Computed values

According to ωB97M(2)//PBE0-D3(BJ), the gas-phase reaction ZnMe(OiPr) → ZnHMe + Me2CO (remark: not checked against measurements) has a ΔH‡ (298 K), one step of 137.3 kJ mol⁻¹.
At the r²SCAN+rVV10//PBE0-D3(BJ) level, the gas-phase reaction AlH2(CH3CH(CH3)O) → AlH2(CH3) + CH3CHO (remark: the same calculation in ωB97M-V missed its lab check on main-group barriers; the saddle lies below the separated products) shows an enthalpy of activation at 298 K for a single step of 135.5 kJ mol⁻¹.